crystal & symmetry & theory & remark & result \\
\hline
TiMo & Fd-3m & r2SCAN+SOC & doubtful & ⟨v$_F$⟩ 3.940 10⁵ m/s \\
NbRu$_4$Al$_3$ & I4$_1$/amd, tetragonal & DFT (PBEsol) & - & density of electronic states g(E) within roughly 0.4 eV on either side of the Fermi level 0.575 states/eV per atom; Voigt–Reuss–Hill shear modulus 113.9 GPa; VRH Young's modulus 293.8 GPa; highest Γ-point phonon frequency of the simulation cell 350.9 cm^-1; energy difference ΔE with respect to the P4/mmm ordered configuration 5.088 meV/atom; polycrystalline Poisson's ratio ν (Hill average) 0.290 \\